DFT results

* nitrogen-containing SiO$_{2}$ on the ±(0001) surfaces of 4H-SiC, Si atom (bonded to 3 C at 2.00 to 2.02 Å; 0.0 Å from the defect's centre; 0.5 Å into the 4H-SiC from the interface at the Si face (0001) of 4H-SiC) at a Si dangling bond (backed by three C) (charge -1; 0.5 Å into the 4H-SiC from the interface at the Si face (0001) of 4H-SiC) in a stack: HSE06 (remark: one small model of the interface) ground-state Si partial charge from intrinsic atomic orbitals 0.25 e